First-principles data

compound	space group	system	functional	result
Cs3KMoWO8	No. 156	-	r²SCAN	ΔEf -2.34 eV atom⁻¹
ZnN6	No. 5	ε_[100] = +2%, uniaxial	GGA-PBEsol	computed electronic band gap 3.42 eV
ScSb3Se4Te2	Pm	-	rev-vdW-DF2	ΔEf -0.53 eV atom⁻¹
LaPd4Zn	No. 65	-	GGA-PBEsol	V/N 17.6 Å³/atom
LaSc5Al4	No. 123	-	WC	average DOS within approximately ±0.2 eV of the Fermi level 0.589 states/eV per atom
NbAl3	No. 123	-	r²SCAN	V/N 16.5 Å³/atom
Ni2AuGa	No. 65	-	HSE	vt (polycrystal) 2.100 km s⁻¹; Debye temperature ΘD from the average sound velocity 298.5 K
Cu2ZnSnS4	No. 82	ε_[001] = +1%, uniaxial	GW (G0W0@r2SCAN)	computed electronic band gap 0.85 eV
ScLa2Zn3	No. 123	-	N12	average DOS within approximately ±0.2 eV of the Fermi level 1.121 states/eV per atom
Sc2TlO4F	C2/m	-	GGA-PBEsol	ΔEf -2.60 eV atom⁻¹
Sc2TiAlC	No. 123	-	GGA-PBEsol	resistivity ρ at 300 K 30.9 micro-ohm cm
GaAs	No. 107	-	GGA-PBEsol	average DOS within approximately ±0.2 eV of the Fermi level 0.409 states/eV per atom; mean Fermi velocity ⟨vF⟩ 8.583 10⁵ m/s; direction-averaged Drude plasma frequency 6.886 eV; ħω_p,ab 8.031 eV; free-carrier plasma energy in the c direction 3.636 eV; orientationally averaged ρλ figure of merit 10.65 10⁻¹⁶ Ω m²
SrIrZn2	No. 160	-1.5% biaxial strain parallel to (0001)	SG4	V/N 21.2 Å³/atom
CsZnAs	P4/nmm	-	GGA-PBEsol	bulk modulus B0 18 GPa
Ti2PtSi2	No. 127	-	GGA-PBEsol	bulk modulus B0 183 GPa
RbBe2F5	No. 5	sheared by +1.5% between the [010] and [100] axes	TASK	computed smallest valence-to-conduction band gap at the same k-point 11.36 eV